Calculated properties

| crystal | functional | remark | result |
|---|---|---|---|
| YPt2(110)/TiN(100) interface | r2SCAN+rVV10 | - | work of separation 1.90 J/m²; shortest distance across 2.18 Å; contact potential 1.66 eV |
| Tb on BP(001) | r2SCAN with HSE06 band edges | this method failed a lab check: a barrier's change between two contacts on one III–V crystal; this method failed a lab check: a barrier's change between two nitrides or other such compounds on Si or Ge; 4f levels left out | electron barrier 1.04 eV; hole barrier 0.91 eV |
| ZrSe3(001)/SrMg2As2(0001) interface | r2SCAN+rVV10 | - | work of separation 0.57 J/m²; shortest distance across 2.65 Å; interface dipole 1.35 eV |
| Ta5B6/InP(110) Schottky contact | DFT (r2SCAN) | - | interface energy 1.77 J/m² |